DFT-r2SCAN run on WGe2 (Pnma, No. 62) finished: resistivity at 300 K = 36.0 μΩ cm
r²SCAN with spin–orbit coupling run on Ba6BiP3 (P21/m, No. 11) (remark: The undoped crystal's own electrons and holes change the coefficient by 10 μV/K or more up to 10¹⁸ per cm³ at 600 K and up to 10¹⁹ at 900 K, and the second set's often at heavier doping and lower temperature too. Those values hang on the gap, and on giving electrons and holes the same relaxation time. r2SCAN usually makes a gap too narrow. HSE06 gives these bands a gap of 0.78 eV) finished: undoped conductivity over relaxation time (best conducting, 300 K) = 7.5e-05 ×10¹⁸ per Ω m s, undoped conductivity over relaxation time (best conducting, 600 K) = 0.055 ×10¹⁸ per Ω m s, undoped conductivity over relaxation time (best conducting, 900 K) = 0.61 ×10¹⁸ per Ω m s, undoped conductivity over relaxation time (second, 300 K) = 1.8e-05 ×10¹⁸ per Ω m s, undoped conductivity over relaxation time (second, 600 K) = 0.0086 ×10¹⁸ per Ω m s, undoped conductivity over relaxation time (second, 900 K) = 0.071 ×10¹⁸ per Ω m s